DFT results

* TlAsTe2 (R3m): PET-OMat-S (machine-learned potential) GH 14.28 GPa, Hill-averaged Young's modulus 37.25 GPa, C11 49.40 GPa, C12 20.72 GPa, C13 24.19 GPa, C33 48.79 GPa
* Hf6Co4Cu5Au (Amm2, no. 38): PET-OMat-S (machine-learned potential) GH 50.85 GPa, Hill-averaged Young's modulus 136.0 GPa, maximum zone-centre vibrational frequency of the computational cell 218.6 cm-1, mixing energy relative to Hf3Co2Au3 and Hf3Co2Cu3 in the P-62m structure -2.654 meV per atom, Poisson's ratio (Voigt–Reuss–Hill average) 0.338, polycrystalline P-wave velocity 4.155 km s⁻¹
* CoSn2 (I4/mcm, no. 140): HSE06 calculated band gap 0.00 eV
* Ni9CuSi2 (P4/mmm, no. 123), neutral Ni-site vacancy (site 4 of 4), periodic cell with 48 atoms: PBEsol average outward displacement of the defect's nearest neighbors -0.040 Å, maximum displacement of a host atom from its unrelaxed position 0.143 Å
* LaCuO3 (Imma, no. 74), neutral O-site vacancy (6-fold site), 40-atom cell, chemical potentials of the pure elements: MACE-MPA-0 (machine-learned potential) formation energy 1.39 eV
* MoInO4 (P21/c, no. 14), (001) face, 7.3 Å thin film: r²SCAN magnetic moment 0.00 μB/atom
* Na2Li2IrO4 (C2/m, no. 12), (001) face, 18.0 Å thin film: PBEsol vacuum work function 2.59 eV
* CoC4N2H4Cl2 (Cmmm, no. 65), isolated sheet, 1 ML: r²SCAN+rVV10 valence band maximum below the vacuum level 5.24 eV
* Sc5Te2 (Cmcm, no. 63), neutral Te-site vacancy (site 1 of 2), supercell of 28 atoms, under scandium-rich conditions: r²SCAN+SOC (remark: doubtful: it includes the strain energy of another functional's geometry) formation energy 1.33 eV
* ordered Ga0.75Al0.25P0.25Sb0.75 (P3m1, no. 156): SevenNet-l3i5 (machine-learned potential) E_form -0.20 eV atom⁻¹
* MgScGa (F-43m, no. 216), (110) face, 9.0 Å thin film: HSE06 calculated minimum vertical band gap 0.467 eV
* MnReIr8 (P4/m, no. 83): WC magnetic moment 0.26 μB/atom
* NbW2S3Te3 (Cm, no. 8): r²SCAN+rVV10 electronic density of states near the Fermi level (within about 0.4 eV) 0.323 states/eV per atom
* RbCaVCl6 (P312), neutral Cl interstitial, 27-atom cell, from the pure elements: SevenNet-0 (machine-learned potential) formation energy -0.61 eV
* Li5CuO4 (P-1, no. 2), (100) face, 6.6 Å thin film: r²SCAN valence band maximum below the vacuum level 4.43 eV
* SrNiCu2Ga4 (R-3m, no. 166), (10-10) face, 4.7 Å thin film: BEEF-vdW (remark: doubtful: it includes the strain energy of another functional's geometry) E_surf 0.83 J/m²